{"compound": "Hf2PdNi9", "space_group": "P4/mmm", "system": "neutral Pd vacancy, 48-atom cell", "method": "r²SCAN", "near-Fermi-level density of states (DOS, window half-width ≈ 0.4 eV) [states/eV per atom]": 0.761, "spin polarisation near the Fermi level [%]": -48.40, "largest local spin magnetic moment μ_spin [Bohr magnetons]": 0.824}
{"compound": "Zr3InB", "space_group": "Pm-3m, No. 221", "system": "boron-site carbon, 12.5% C", "method": "OFR2", "near-Fermi-level density of states (DOS, window half-width ≈ 0.4 eV) [states/eV per atom]": 0.563}
{"compound": "MgZr5In6", "space_group": "P-1, No. 2", "system": "neutral indium self-interstitial, 24-atom cell", "method": "r2SCAN+SOC", "near-Fermi-level density of states (DOS, window half-width ≈ 0.4 eV) [states/eV per atom]": 0.511}
{"compound": "Sc3Se", "space_group": "P1", "system": "neutral C interstitial, 32-atom cell", "method": "HSE12", "near-Fermi-level density of states (DOS, window half-width ≈ 0.4 eV) [states/eV per atom]": 0.602}
{"compound": "La3Cu4P4O2", "space_group": "I4/mmm, No. 139", "method": "PBEsol", "near-Fermi-level density of states (DOS, window half-width ≈ 0.4 eV) [states/eV per atom]": 0.271}
{"compound": "La2Cu3Ga", "space_group": "Fmmm, No. 69", "method": "r2SCAN+D3(BJ)-ATM", "near-Fermi-level density of states (DOS, window half-width ≈ 0.4 eV) [states/eV per atom]": 0.783}
{"compound": "ordered CoGa0.25Al0.75", "space_group": "Pmmm, No. 47", "system": "aluminum-site germanium (site 2 of 2), 1 in 12", "method": "LDA", "near-Fermi-level density of states (DOS, window half-width ≈ 0.4 eV) [states/eV per atom]": 0.604}
{"compound": "Y2Co3AlGe4", "space_group": "P-4m2, No. 115", "system": "neutral yttrium vacancy, 30-atom cell", "method": "rVV10", "near-Fermi-level density of states (DOS, window half-width ≈ 0.4 eV) [states/eV per atom]": 0.728, "net spin magnetization integrated over the cell [Bohr magnetons]": 0.046, "largest local spin magnetic moment μ_spin [Bohr magnetons]": 0.032}
{"compound": "La2CrAl3", "space_group": "P6_3/mmc, No. 194", "method": "HSE06", "near-Fermi-level density of states (DOS, window half-width ≈ 0.4 eV) [states/eV per atom]": 0.463, "spin polarisation near the Fermi level [%]": 13.41, "largest local spin magnetic moment μ_spin [Bohr magnetons]": 3.960}
{"compound": "Pd12Au3Bi", "space_group": "P4/mmm", "system": "Li substituting for Pd (site 3 of 5), 1 in 24", "method": "r²SCAN", "near-Fermi-level density of states (DOS, window half-width ≈ 0.4 eV) [states/eV per atom]": 0.946}
{"compound": "La6Sb2AsTe3", "space_group": "P-1", "system": "Y substituting for La (next to 2 As, 1 Sb and 3 Te), 1 in 18", "method": "r²SCAN", "near-Fermi-level density of states (DOS, window half-width ≈ 0.4 eV) [states/eV per atom]": 0.434}
{"compound": "Zr2AuAl2", "space_group": "P4/mbm, No. 127", "system": "gold-site silver, 1 in 8", "method": "AM05", "near-Fermi-level density of states (DOS, window half-width ≈ 0.4 eV) [states/eV per atom]": 0.453}
{"compound": "PdAu6Sn", "space_group": "P-6m2, No. 187", "system": "neutral gold vacancy (site 2 of 2), 24-atom cell", "method": "PBEsol", "near-Fermi-level density of states (DOS, window half-width ≈ 0.4 eV) [states/eV per atom]": 0.347}
{"compound": "Sr3Ta2TiO9", "space_group": "P-3m1", "method": "HSEsol", "near-Fermi-level density of states (DOS, window half-width ≈ 0.4 eV) [states/eV per atom]": 0.196}
{"compound": "Ta4AlC3 MAX phase", "system": "aluminum-site gold, 16.7% Au", "method": "TM", "near-Fermi-level density of states (DOS, window half-width ≈ 0.4 eV) [states/eV per atom]": 0.258}
{"compound": "MgSc4Ag2Zn", "space_group": "R-3m, No. 166", "system": "magnesium-site indium, 1 in 4", "method": "r²SCAN", "near-Fermi-level density of states (DOS, window half-width ≈ 0.4 eV) [states/eV per atom]": 0.854}